Within revTPSS, a substitutional bromine impurity at the nitrogen site in WC-type MoN (space group P-6m2, No. 187) (dopant: Br, 12.5%) is found to have a mean density of states in a window of roughly ±0.4 eV centred on E$_F$ of 0.453 states/eV per atom.